DFT results

formula & space group & case & method & N(E) within ~0.4 eV of E_F [states/eV per atom] \\
\hline
Ti5TaN6 & C2/m & - & hybrid DFT (HSE06) & 0.355 \\
Rh14CuAl & P4/mmm & neutral Rh vacancy (site 1 of 5), 32-atom cell & DFT-LDA & 1.304 \\
TaRhCu4 & F-43m & Cu-site Pd, 25% Pd & optB86b-vdW & 0.564 \\
IrAl3 & P63/mmc & Al-site Pb (3-fold site), 16.7% Pb & HISS & 0.238 \\